When electron-impact dissociative attachment of Si(O)HBr gas forming SiOBr and H⁻ is calculated with B2GP-PLYP-D3(BJ)//ωB97X-D3(BJ) (remark: not checked against measurements), the thermochemical threshold at 0 K is 2.88 eV.